Computed values

Within r²SCAN, the 119Sn Mössbauer spectrum of orthorhombic Y4SnAsS2 in Imma is found to have an isomer shift at Sn nuclei (CaSnO3 or SnO2 standard) of 1.92 mm/s, a Mössbauer quadrupole splitting of tin of -0.22 mm/s, a principal component of the electric field gradient at the tin site of 2.70 ×10²¹ V/m² and a Sn quadrupolar asymmetry parameter ηQ of 0.11.